compound; space group; system; theory; calculated bandgap [eV]; lab value
corundum-type Cr2O3; -; -; DFT (r2SCAN); 2.5; band gap = 3.3 eV (crystalline)
RuCrCN; P-6m2; -; PW91; 0.0; -
Zn4SiGe3N8; #1; -; DFT (PBE); 1.8; -
Ni3Cu3Ge2; R3m; at 3 GPa; DFT (LDA); 0.0; -